First-principles data

[PBEsol] NiSi2 [Fm-3m], randomly placed Ni vacancies, 5.8 per 100 lattice sites, or 17% of the Ni sites: electronic density of states at the Fermi energy, N(E_F) = 0.31 states/(eV atom)
[r²SCAN on PBEsol geometries] CuAl2 [I4/mcm], Al randomly substituted for Cu, 6.2 defects per 100 lattice sites, i.e. 19% of the Cu sublattice: electronic density of states at the Fermi energy, N(E_F) = 0.27 states/(eV atom)